compound & theory & remark & adsorption energy (negative if bound) [eV] & formation energy (against CH4(g), NH3(g) and H2(g)) [eV] \\
\hline
CH2NH adsorbed on Al-terminated NiAl(100) & rev-vdW-DF2 & this method missed its lab check & -2.84 & -0.43 \\